According to PBEsol on HSE06 geometries, a germanium–silicon divacancy (VGe–VSi) in zinc blende SiGe (an ordered alloy, charge +1, spin 1/2, about Cs symmetry, nucleus: Si with 4 Ge at 2.40 Å, 11.8 Å from the atom with the most spin) (remark: rough, as it's sensitive to the k-mesh; the isotropic part lacks core polarization) has an A$_{iso}$(²⁹Si) of -12.6 MHz and an anisotropic HF interaction constant b for ²⁹Si (defined by A∥ = a + 2b) of -0.81 MHz. According to r2SCAN on HSE06 geometries, the B-P pair (BC–PSi) in 3C-carborundum (3C polytype, charge +1, spin 1/2, about Cs symmetry, nucleus: Si with 3 C at 1.87 to 1.90 Å and 1 B at 2.01 Å, 2.01 Å from the atom with the most spin, mean of 2 alike) (remark: probably depends on the cell's size; the isotropic part lacks core polarization) has an A$_{iso}$(²⁹Si) of -4.18 MHz and an anisotropic HF interaction constant b for ²⁹Si (defined by A∥ = a + 2b) of -11.9 MHz. According to hybrid DFT (HSE06), Ga on Si's site next to Sn on Si's site in α-quartz SiO2 (space group P3221) (charge 0, spin 1/2, about C1 symmetry, nucleus: Si with 4 O at 1.60 to 1.62 Å, 4.68 Å from the atom with the most spin) (remark: the isotropic part lacks core polarization) has an A$_{iso}$(²⁹Si) of 0.65 MHz and an anisotropic HF interaction constant b for ²⁹Si (defined by A∥ = a + 2b) of -0.11 MHz. At the DD-PBE0 on HSE06 geometries level, the Se-Cl pair (Se$_\text{Si}$–Cl$_\text{i}$) in diamond cubic elemental silicon (space group Fd$\bar{3}$m, cubic) (charge 0, spin 1/2, about Cs symmetry, nucleus: Si with 3 Si at 2.33 to 2.36 Å and 1 Se at 2.46 Å, with the most spin, mean of 2 alike) (remark: probably depends on the cell's size; sensitive to the k-mesh; the isotropic part lacks core polarization) shows an A$_{iso}$(²⁹Si) of -4.58 MHz and an anisotropic HF interaction constant b for ²⁹Si (defined by A∥ = a + 2b) of -5.75 MHz.